Computed values

NH2N* dissociation to NH2* + N* at the (100) surface of iridium was studied in optB88-vdW//rev-vdW-DF2 (remark: not checked against measurements), where its energy of reaction with all species adsorbed separately equals -1.15 eV.